{"compound": "anticotunnite sodium sulfide", "system": "(001) surface, slab thickness = 16.6 Å", "method": "HSE06@PBE", "electron affinity [eV]": 1.78}
{"compound": "GeSSe", "space_group": "P3m1", "system": "neutral interstitial S, 24-site supercell, all Δμ = 0 relative to the elemental phases", "method": "PBE+D3(BJ)", "defect formation energy [eV]": 0.57}
{"compound": "ZrBr4", "space_group": "P2/c", "method": "LDA", "remark": "doubtful", "hole mass (harmonic mean over directions) [m_e]": 0.921}
{"compound": "GeSb2Se4", "system": "substitutional Bi on the Sb site (site 2 of 2) in a sheet, 1 out of 8", "method": "r2SCAN", "remark": "doubtful", "ionization potential [eV]": 5.83}
{"compound": "CdPbSSe", "space_group": "R3m", "system": "(11-20) surface, slab thickness = 10.4 Å", "method": "HSE06", "ionization potential [eV]": 5.59}
{"compound": "chalcopyrite zinc silicon phosphide", "experiment": "formation enthalpy = -123.9 kJ/mol, or -0.321 eV/atom", "method": "LDA", "energy of formation [eV per atom]": -0.34}
{"compound": "In2SSe", "space_group": "P3m1", "system": "2D slab, thickness of 3 layers", "method": "PBE+D3(BJ)", "mean distance to the nearest neighbour [Å]": 2.598, "height between the outermost atoms [Å]": 21.61, "mean spacing of the layers [Å]": 8.165}
{"compound": "CoCu", "space_group": "P2/m", "method": "PBE", "remark": "doubtful: it includes the strain energy of another functional's geometry", "energy of formation [eV per atom]": 0.17}